Within DFT-r2SCAN, berthierite (FeSb₂S₄) [#62] (-1.2% biaxial strain in the (001) plane) is found to have a largest Fe–ligand distance in the first coordination shell of 2.371 Å and a (001) out-of-plane strain of 1.025 %. MnFePdNi5 [Amm2] (-1.2% uniaxial strain along [010]) was studied in DFT-PBE, where its largest Fe–ligand distance in the first coordination shell equals 2.652 Å and its mean ε_trans equals 0.446 %. MnFeNi2 [Pmmm] was studied in DFT-PBEsol, where its largest Fe–ligand distance in the first coordination shell equals 2.479 Å. CoFe [Cmmm] (+4.5% uniaxial strain along [100]) was studied in DFT-PBEsol, where its largest Fe–ligand distance in the first coordination shell equals 2.448 Å and its mean ε_trans equals -1.681 %.